Crystal & Space group & System & Theory & Remark & Result \\
\hline
amorphous SiO2 with 4.1 Si-CH3 groups/nm² & - & C atom (in a molecule with no bond to the surface; bonded to H, 2 C and Hf; one of 5 alike) of intact adsorbed HfCp(NMe2)3, at a coverage of 0.69/nm² & PBEsol ΔSCF on r²SCAN+rVV10 geometries & its lab check passed, but had no case like this; one small patch, and a learned potential made the glass & core-level C 1s binding energy (from the vacuum level of the adsorbate-free surface, calibrated to one measured line) 289.18 eV \\
reconstructed clean β-Ga2O3(010) surface after replacement of 10.2 O atoms per nm² with 2 F each & - & reaction O(surface) + 2 HF(g) → 2 F(surface) + H2O(g), surface unit cell of 1.37 nm² & RPA@PBEsol//r²SCAN+rVV10 & not checked against measurements; a rebuilt layer, which a real surface needn't reach & mean reaction energy (from zero up to this coverage) -1.45 eV \\
HCOOH adsorbed on Mo(321) & - & - & rev-vdW-DF2 & this method missed its lab check on binding energies & harmonic free energy of adsorption at 10 Pa (200 °C) -0.49 eV; harmonic free energy of adsorption at 10 Pa (300 °C) -0.23 eV; harmonic free energy of adsorption at 10 Pa (400 °C) 0.03 eV \\
Co(CO)3 on the Al/Co-terminated (110) surface of CoAl & - & - & r²SCAN+rVV10//rev-vdW-DF2 & the same calculation in rev-vdW-DF2 missed its lab check; the slab's lower magnetic state isn't used & formation energy (against Co(s), CH4(g), H2O(g) and H2(g)) 4.25 eV \\
Si(OH)2F–OSi(OH)3 + H2O (aqueous Si–O cleavage assisted by HF, SiO2 cluster model) & - & 3 additional explicit H₂O, etchant at 1 mol L⁻¹, associative reaction path & LC-ωPBE-D3(BJ)/SMD//B3LYP-D4 & this method missed its lab check & Gibbs energy of the reactant complex relative to the separated reactants (25 °C) 18.1 kJ/mol; Gibbs energy of the intermediate relative to the separated reactants (adduct, 25 °C) 46.8 kJ/mol; Gibbs energy of the second transition state relative to the separated reactants (Si-O breaks and 3 H transfers, 25 °C) 77.8 kJ/mol; Gibbs energy of the product complex relative to the separated reactants (25 °C) 29.1 kJ/mol \\
hydroxyl-terminated α-Al2O3(0001) (15.3 μ-OH/nm²) & - & band of the O-H stretch of OH bonded to two Al (the lower in wavenumber of 2 such; 2 modes per cell) at the reacting site before the step O-H* + Hf(MeCp)2Me(OMe) → O-Hf(MeCp)2(OMe)* + CH4, 1.4 nm² supercell & PBEsol & such values missed their lab check in r2SCAN+rVV10 & harmonic wavenumber (intensity-weighted mean) 3675 cm-1 \\
hybrid organosilica glass (SiCOH) with CH2 substituted for one in four bridging oxygens (simulation cell Si32C16O48H32) & - & reaction Si-C + HF → Si-F + H-C of one molecule with one Si-C bond, attack on Si bonded to 2 O and 2 C, cleaving one typical 1.86 Å bond to C that carries 2 H and 2 Si, at 108°, 110° and 118° to that bond & r²SCAN+rVV10 & this method missed its lab check on reaction energies; the glass is a bond-switching model & free energy of reaction (each gas at 1 bar, 25 °C) -0.38 eV; free energy of reaction (each gas at 1 bar, 400 °C) 0.18 eV; free energy of reaction (each gas at 1 bar, 900 °C) 0.90 eV \\
C on Se's site in free-standing monolayer 1T-SnSe2 & - & - & HSE06 & the same atoms are lower as another defect; such sites, shapes and spins missed their lab check & net spin moment (charge 0) 0.0 μB; distance from the C atom to its nearest neighbour, Se (charge 0) 1.85 Å; Bader charge of the C atom (charge 0) -0.99 e; net spin moment (charge -1) 1 μB; distance from the C atom to its nearest neighbour, Sn (charge -1) 2.19 Å; Bader charge of the C atom (charge -1) -1.06 e \\
clean Cu(110) & - & surface Cu atom (bonded to 11 Cu; 1.1 Å below the surface's top heavy atom; one of 12 alike) & RPBE ΔSCF on r²SCAN+rVV10 geometries & - & core-level Cu 2p3/2 binding energy (from the Fermi level, calibrated to one measured line) 932.72 eV; core-level Cu 2p3/2 binding-energy shift (relative to the substrate's own line) -0.09 eV \\
TaCl5/Cu2O(111), clean surface & - & intact molecule, surface coverage 0.81 nm^-2 & r²SCAN+rVV10 & not checked against measurements; distant slab atoms move, so it may depend on the cell's size; the surface is metastable, as it has a lower form & adsorption energy (negative if bound) -3.50 eV \\
amorphous HfO2 surface bearing 6.7 OH groups per nm² & - & methoxytrimethylsilane adsorbed, 1.19 nm² surface unit cell & rev-vdW-DF2//r²SCAN+rVV10 & not checked against measurements; one patch of a glass that a learned potential made & molecular adsorption energy (negative if bound) -1.05 eV \\
non-crystalline silicon oxycarbide containing 9 atom % C but no H (simulation cell Si42C10O64) & - & reaction Si-C + NH3 → Si-NH2 + H-C of one molecule with one Si-C bond, at one 1.94 Å Si–C bond selected for a low transition-state energy, attacked Si coordinated by 3 O and 1 C, leaving C by 4 Si at 106°, 110° and 114° to that bond & PBE0-D3(BJ) on r²SCAN+rVV10 geometries & not checked against measurements; the glass is a bond-switching model & energy of the molecule beside the bond before it reacts (relative to the free gas and the empty glass) -0.74 eV \\
clean (100) surface of TiN & - & reaction MoO2Cl2 → MoO2Cl2* (between the inhibitors) at a full inhibitor layer of pivalic acid (bound by tBuCOOH → C5H9O2* + ½ H2; 3.9 per nm²), less one molecule per cell,, 1.78 nm² surface unit cell & r²SCAN+rVV10 & not checked against measurements & reaction energy (from the separated reactants to the adsorbed products) -3.08 eV \\
gaseous AsH2(tBu) & - & name: (tert-butyl)arsine & r²SCAN-D4//ωB97X-D3(BJ) & this method's mean absolute error is over its lab check's limit & vertical ionization energy 8.92 eV \\
clean C54-TiSi2(001) surface & - & HfCl4 adsorbed on a full inhibitor layer of trimethoxy(propyl)silane (bound by Si(nPr)(OMe)3 → SiC5H13O2* + CH3O*; 1.3 per nm²), less one molecule per cell,, 1.57 nm² surface unit cell & optB88-vdW//r²SCAN+rVV10 & not checked against measurements; the slab has a lower form & molecular adsorption energy (negative if bound) -3.74 eV \\
polar orthorhombic (Pca21) ZrO2 with Mn on 3.12% of the cation sites and compensating vacancies on 1.56% of the O sites & - & stress-free, one quasi-random Zr31MnO63 cell, uniform polarization reversal with oxygen crossing the cation planes, through Pbcm & r2SCAN & the same calculation in r2SCAN+rVV10 missed its lab check; real films switch at far lower fields & intrinsic coercive field from the path's steepest slope (forward) 14.5 MV/cm; intrinsic coercive field from the path's steepest slope (backward) 14.5 MV/cm \\
clean Ru(0001) & - & reaction Hf(NMe2)4 → Hf(NMe2)3* + NMe2* (Hf(NMe2)4 = tetrakis(dimethylamido)hafnium) at a full inhibitor layer of aniline (bound by aniline → C6H6N* + ½ H2; 1.9 per nm²), at a gas pressure of 10 Pa, in a 1.57 nm² simulation cell & transition-state theory on r²SCAN+rVV10 & not checked against measurements; from a constrained structure, not a true saddle; with estimated vibrations & log10 of the net rate per site in s⁻¹, ignoring competing reactions (150 °C) -9.3; log10 of the net rate per site in s⁻¹, ignoring competing reactions (250 °C) -8.8; log10 of the net rate per site in s⁻¹, ignoring competing reactions (350 °C) -8.6 \\
an extra Ru atom in amorphous La2Si2O7 & - & charge 0, mean over cells' lowest sites & PBEsol on r²SCAN geometries & not checked against measurements; a learned potential made the glass; this method may prefer other sites & solution energy (against bulk Ru) 3.69 eV; solution energy (against a free Ru atom) -4.08 eV \\
bare β-Si3N4(0001) & - & Si atom (bonded to 4 H) of intact adsorbed SiH4, coverage 0.67 per nm² & HSE06 ΔSCF on r²SCAN+rVV10 geometries & not checked against measurements; the surface is metastable, as it has a lower form; at best metastable, as a reacted form is lower & core-level Si 2p3/2 binding-energy shift (relative to Si bonded to 4 H in gaseous SiH4) -0.21 eV \\
organosilicate glass (SiCOH) with one methyl group to three Si (modelled as Si30C10O55H30) & - & one NH3 molecule, at one cell's bottleneck, centred 2.13 Å from the nearest atom of the undisturbed glass, closest contact H to O 1.85 Å & transition-state theory on r²SCAN+rVV10 & not checked against measurements; the glass is a bond-switching model; may hold only below about 10^5 Pa; what the saddle joins is unconfirmed; a lower path may be missing; the top is approximate, as no saddle converged; uncertain by an order of magnitude or more; a real film may be far more permeable & log10 of the permeability in mol/(m s Pa) (that cell's, dilute gas, 25 °C) -18.0 \\
wurtzite AlN with substitutional Ca on 6.25% of cations, charge-compensated by N vacancies on 2.08% of the N sublattice & - & zero stress, one Al45Ca3N47 special quasirandom structure (SQS) & r²SCAN+rVV10 & - & static permittivity perpendicular to c (at fixed strain) 8.32; static permittivity along c (at fixed strain) 11.14 \\
the reaction Al(CH3)* → Al* + CH3* on Al-terminated Al3Ta(110) & - & - & RPBE//rev-vdW-DF2 & this method puts whole depositions too far uphill & reaction energy (each species adsorbed separately) -0.04 eV \\
Si & - & cobalt in an interstitial position, charge +1, spin 1, about Td symmetry, nucleus: Si with 4 Si at 2.35 to 2.39 Å and 1 Co at 2.43 Å, 2.43 Å from the atom with the most spin, mean of 4 alike & HSE06 & - & net spin on the atom (in its Voronoi cell) 0.033 electrons; net s spin on the atom (in its PAW sphere) 0.002 electrons; net p spin on the atom (in its PAW sphere) 0.019 electrons; net d spin on the atom (in its PAW sphere) -0.003 electrons \\
the gas-phase dissociative electron attachment e⁻ + CH2FO → CH2F⁻ + O & - & parent molecule: fluoromethoxy radical & B2GP-PLYP-D3(BJ)//ωB97X-D3(BJ) & not checked against measurements & thermochemical threshold energy at 0 K 4.13 eV \\
gas-phase electron-impact ion-pair formation PbH3 + e⁻ → PbH2⁺ (weakly bound complex) + H⁻ + e⁻ & - & - & PBE0-D3(BJ)//ωB97X-D3(BJ) & not checked against measurements & thermochemical threshold energy at 0 K 7.52 eV \\
h-BN & - & vacant boron site, at the measured lattice, charge -1, spin 1, about D3h symmetry, nucleus: B with 3 N at 1.40 to 1.47 Å, 1.4 Å from the atom with the most spin, mean of 6 alike & r²SCAN on HSE06 geometries & - & quadrupole coupling eQVzz/h of ¹¹B 3.55 MHz; net spin on the atom (in its Voronoi cell) 0.003 electrons \\
CH3C(CH)NC* dissociation to CH3C(C)NC* + H* at the (111) surface of nickel & - & - & harmonic transition-state theory on optB88-vdW//rev-vdW-DF2 & the same calculation in rev-vdW-DF2 missed its lab check on barriers & log10 of the forward rate constant in s⁻¹ (200 °C) 9.6; log10 of the forward rate constant in s⁻¹ (300 °C) 10.2; log10 of the forward rate constant in s⁻¹ (400 °C) 10.6; log10 of the backward rate constant in s⁻¹ (300 °C, per site at unit coverages) 7.8 \\
an isolated pair of neutral Ar and Ga atoms & - & lowest electronic state found, spin-unrestricted & scalar-relativistic r²SCAN & - & net number of unpaired spins (3 Å apart) 1; net number of unpaired spins (3.25 Å apart) 1 \\
GaAs & - & complex formed by nitrogen incorporated on the arsenic sublattice and a vacant gallium site, net charge -3 e & r2SCAN & - & Bader charge of Ga (mean over 3 atoms 2.6 Å from the defect's centre) 0.94 e; Bader charge of As (mean over 3 atoms 3.0 Å from the defect's centre) -0.52 e; Bader charge of As (one atom 4.0 Å from the defect's centre) -0.69 e; Bader charge of Ga (mean over 6 atoms 4.2 Å from the defect's centre) 0.62 e; Bader charge of As (mean over 3 atoms 4.8 Å from the defect's centre) -0.69 e \\
SiC & P63mc & C_Si substitutional defect at a (0001) double Shockley SF (DSSF) with (6,2) stacking, 4H structure, Zhdanov indices listed towards the silicon face, 0 charge state, its cubic site in the unfaulted crystal taken as zero & PBEsol on rescaled r²SCAN geometries (VASP) & not checked against measurements & site energy (0.9 Å from the fault's middle towards the anion face, in cubic stacking) 0.013 eV; site energy (1.6 Å from the fault's middle towards the cation face, in cubic stacking) 0.014 eV \\
the reaction SiClN(CH3)2* → N(CH3)2* + SiCl* on Ni/Si-terminated NiSi(111) & - & - & harmonic transition-state theory on r²SCAN+rVV10//rev-vdW-DF2 & the same calculation in rev-vdW-DF2 missed its lab check on barriers; the surface itself rearranges; the saddle has no imaginary mode on a rigid slab; the barrier may be too low, as DFT didn't follow the whole path & log10 of the forward rate constant in s⁻¹ (200 °C) 8.3; log10 of the forward rate constant in s⁻¹ (300 °C) 9.2; log10 of the forward rate constant in s⁻¹ (400 °C) 9.7 \\
amorphous-phase InGaZnO4 & - & reaction Ga-O + H2 → Ga-H + H-O of one molecule with one Ga-O bond, at one 1.89 Å bond of the attacked GaO5 unit, selected for low transition-state energy, the leaving O bound to 2 Ga and 1 Zn at 96° and 149° from the bond & rev-vdW-DF2 on r²SCAN+rVV10 geometries & the same calculation in r2SCAN+rVV10 missed its lab check on reaction energies; a learned potential made the glass; other bonds change too; the search is unsure in glasses with a metal; reducing the cations instead may be far more favourable; the attacked bond doesn't fully break & reaction energy (from the free gas and the empty glass, negative if favourable) 0.08 eV \\